silanol-terminated SiO2 (α-cristobalite, (101) face) with 4.9 single ≡Si–OH sites per nm², surface O atom (bonded to Si, and to Zr of the adsorbate; 0.4 Å below the adsorbate-free surface's top heavy atom) beside the adsorbed product of the step O-Zr(NMe2)3* + H2O → O-Zr(NMe2)2(OH)* + HNMe2 (earlier: Zr(NMe2)4 binds at O-H and loses NMe2 as HNMe2), adsorbate coverage of 0.61 per nm² by r2SCAN+rVV10 (remark: the product may have lower forms) → O–Si bond length 1.61 Å, O–Zr(ads) bond length 1.97 Å